According to GW (G0W0 from r²SCAN), CdHgZn4Se6 (P3m1) has a calculated lowest direct bandgap of 1.148 eV.

According to hybrid DFT (HSE06), H4MnAs3NS6 (#146) (biaxial ε∥ = +1.5%, (0001) plane) (remark: doubtful) has a mh* (harmonic average over directions) of 2.793 mₑ.